| Crystal | Symmetry | System | Method | Result |
|---|---|---|---|---|
| Ca2Sc2O5 | Pbam | interstitial H | the study of a defect (r2SCAN, against HSE06's band edges) | defect formation energy E_f (EF at midgap, most favorable chemical potentials) 0.72 eV |
| chalcopyrite BeSiN₂ | I4̄2d, tetragonal | F in an interstitial position | the study of a defect (r2SCAN, against HSE06's band edges) | defect formation energy E_f (EF at midgap, most favorable chemical potentials) 6.78 eV; mid-gap formation enthalpy ΔHf of the F interstitial (Δμ_F = 0 relative to the element) 2.48 eV |
| NaCuZnTe2 | P3m1 | interstitial H | the study of a defect (r2SCAN, against HSE06's band edges) | defect formation energy E_f (EF at midgap, most favorable chemical potentials) 1.61 eV |
| Be2PoTe | P-4m2 | interstitial H | the study of a defect (r2SCAN, against HSE06's band edges) | defect formation energy E_f (EF at midgap, most favorable chemical potentials) 1.71 eV |
| orthorhombic perovskite ScAlO₃ | - | Cl in an interstitial position | the study of a defect (r2SCAN, against HSE06's band edges) | defect formation energy E_f (EF at midgap, most favorable chemical potentials) 9.21 eV; mid-gap formation enthalpy ΔHf of the Cl interstitial (Δμ_Cl = 0 relative to the element) 8.01 eV |
| orthorhombic SrO₃ | Aea2, orthorhombic | H in an interstitial position | the study of a defect (r2SCAN, against HSE06's band edges) | defect formation energy E_f (EF at midgap, most favorable chemical potentials) -0.88 eV |
| tetragonal La₆Zn₂O₆Te₂Se₃ | I4̄m2, tetragonal | As atom occupying a Se lattice site | the study of a defect (r2SCAN, against HSE06's band edges) | defect formation energy E_f (EF at midgap, most favorable chemical potentials) -0.24 eV |
| wurtzite-derived CdGeN₂ | - | Cl in an interstitial position | the study of a defect (r2SCAN, against HSE06's band edges, with one trapped carrier's self-interaction removed) | defect formation energy E_f (EF at midgap, most favorable chemical potentials) 5.51 eV; mid-gap formation enthalpy ΔHf of the Cl interstitial (Δμ_Cl = 0 relative to the element) 3.44 eV |